TM gives a Pd₂AgCu₃(101) slab (P4/mmm) (8.5 Å film) a WF of 4.5 eV.